Calculated properties

At the PBEsol level, rhombohedral CoHf$_{4}$Ir$_{2}$ [R$\bar{3}$m, rhombohedral] shows an electronic DOS in a window of about ±0.2 eV centered on the Fermi energy of 0.632 states/eV per atom, a spin polarization around the Fermi energy of 20.19 % and a highest spin moment of any atom of 0.783 Bohr magnetons. At the WC level, Ta2Co [I4/mcm] (+2% biaxial strain in the (110) plane) (remark: doubtful: the average over energy may be far from the value at the Fermi level itself, and can even change the other way) shows an electronic DOS in a window of about ±0.2 eV centered on the Fermi energy of 0.888 states/eV per atom. According to HSE06, cubic AgF$_{6}$Rb$_{2}$Y [Fm$\bar{3}$m, cubic] has an atomic volume of 19.4 Å3/atom. According to HSE06, monoclinic Co$_{2}$CrMn$_{5}$Mo$_{4}$ [C2/m, monoclinic] has an electronic DOS in a window of about ±0.4 eV centered on the Fermi energy of 0.661 states/eV per atom, a Hill shear modulus of 113.7 GPa, an aggregate Young's modulus Y (VRH) of 303.8 GPa, a polycrystalline Poisson's ratio ν (Hill average) of 0.337, a speed of sound (longitudinal, polycrystalline) of 6.915 km s⁻¹ and a transverse elastic wave velocity in the polycrystal of 3.432 km s⁻¹. According to EAM (force field), Ta3W3Mo2 [Immm] has an atomic volume of 16.5 Å3/atom. According to HSE06, trigonal Al$_{3}$B$_{3}$N$_{3}$P$_{2}$Sb [P31m, trigonal] (-0.75% biaxial strain in the (0001) plane) has an out-of-plane strain normal to (0001) of 0.203 %. According to SevenNet-0 (machine-learned potential), chalcopyrite magnesium silicon arsenide (-3% biaxial strain in the (100) plane) has a total energy per atom referenced to zero strain of 8.659 meV atom⁻¹ and an avg. in-plane stress (+ = tension) of -1.894 GPa. At the mBEEF level, trigonal Au$_{5}$Bi$_{2}$CoGa$_{2}$ [P3m1, trigonal] shows an electronic DOS in a window of about ±0.2 eV centered on the Fermi energy of 0.450 states/eV per atom. At the r2SCAN level, rhombohedral Co$_{5}$NiPd$_{2}$ [R3m, rhombohedral] shows a spin polarization around the Fermi energy of -68.45 % and a highest spin moment of any atom of 2.026 Bohr magnetons. According to HSE06, orthorhombic Ag$_{3}$NbSe$_{2}$Te$_{2}$ [Fmm2, orthorhombic] has an atomic volume of 27.3 Å3/atom. At the rev-vdW-DF2 level, monoclinic Mo$_{2}$Te$_{6}$Ti [C2/m, monoclinic] shows a mean bond length between the Ti site and its 6 nearest neighbours of 2.741 Å. At the HSE06 level, alpha-cristobalite silicon dioxide [P4$_{1}$2$_{1}$2, tetragonal] (+4.5% shear strain between [001] and [100]) shows a total energy per atom referenced to zero strain of 7.322 meV atom⁻¹ and a τ of 3.338 GPa. At the HSE06 level, monoclinic GePtV [P2$_{1}$/m, monoclinic] shows a theoretical E$_{gap}$ of 0.00 eV. At the MACE-MPA-0 (machine-learned potential) level, cubic Cl$_{3}$CsGa [Pm$\bar{3}$m, cubic] shows an atomic volume of 28.6 Å3/atom. According to HSEsol, Ir3Te2 [R32] (on the lattice of Pt3Te2) has a theoretical E$_{gap}$ of 0.00 eV. According to r2SCAN, monoclinic MoNaSe$_{3}$W$_{2}$ [P2$_{1}$/m, monoclinic] has an atomic volume of 21.6 Å3/atom. At the B3PW91 level, K2HfHF5 [Amm2] (at 16 GPa) shows an onset energy of strong light absorption (abs. coeff. 10/μm) of 7.677 eV, a R at 589 nm of 5.494 %, an optical constant n at 589 nm of 1.612, an imaginary refractive index (589 nm) of 0.000, an optical constant n at 193 nm of 1.768 and an imaginary refractive index (193 nm) of 0.000. At the PBEsol level, triclinic ordered Cu$_{2}$HgSi$_{0.5}$Ge$_{0.5}$S$_{2}$Se$_{2}$ [P1, triclinic] (-0.8% biaxial strain in the (010) plane) shows an atomic volume of 20.6 Å3/atom. According to r2SCAN, C14 Os$_{2}$Y (+2.4% biaxial strain in the (0001) plane) has an electronic DOS in a window of about ±0.4 eV centered on the Fermi energy of 0.935 states/eV per atom and an avg. in-plane stress (+ = tension) of 4.798 GPa. At the r2SCAN level, MgPb4SSe4 [I4/m] (at 3 GPa) shows an effective mass of electrons of 0.22 mₑ. According to HSE06, trigonal LuO$_{6}$SbZr [P312, trigonal] has a theoretical direct band gap of 4.806 eV. At the PBEsol level, tetragonal As$_{2}$Ga$_{3}$P [I$\bar{4}$m2, tetragonal] (remark: without LO-TO splitting) shows a top zone-centre optical mode of 347 cm⁻¹. At the HSE06 level, trigonal F$_{6}$Fr$_{2}$Hf [P$\bar{3}$m1, trigonal] shows an atomic volume of 21.4 Å3/atom. At the rVV10 level, SnTiMoS6 [P3m1] (on the lattice of SnZrMoS6) shows an electronic DOS in a window of about ±0.2 eV centered on the Fermi energy of 0.322 states/eV per atom. According to HSE06, rhombohedral BiCl$_{6}$Li$_{2}$Tl [R$\bar{3}$, rhombohedral] (at 1 GPa) has an atomic volume of 28.1 Å3/atom. At the PBEsol level, orthorhombic SSe$_{4}$Sn$_{4}$Sr [Immm, orthorhombic] shows a formation energy of -0.76 eV/atom. At the PET-MAD-S 1.6 (machine-learned potential) level, Au5ScS4 [P-1] shows a bulk elastic modulus of 62 GPa. At the PBEsol level, Sc2InGaO6 [R3] shows a formation energy of -2.68 eV/atom. According to WC, tetragonal Ag$_{2}$Al$_{2}$GeTa [I4/mmm, tetragonal] (remark: doubtful: it includes the strain energy of another functional's geometry) has a formation energy of -0.02 eV/atom. According to PBEsol, orthorhombic O$_{15}$SrV$_{10}$ [Cmce, orthorhombic] (+2% uniaxial strain along [010]) has a highest spin moment of any atom of 1.224 Bohr magnetons, a total energy per atom referenced to zero strain of 2.897 meV atom⁻¹ and a uniaxial stress (+ tensile, − compressive) of 4.215 GPa. At the GLLB-SC level, BaScSnF [P4/nmm] shows an effective mass of electrons of 1.17 mₑ. At the PBEsol level, chalcopyrite silver aluminium telluride (+1.5% biaxial strain in the (100) plane) shows a directional harmonic mean hole mass ⟨1/m$_{h}$*⟩⁻¹ of 0.233 mₑ, a total energy per atom referenced to zero strain of 2.049 meV atom⁻¹ and an avg. in-plane stress (+ = tension) of 0.771 GPa.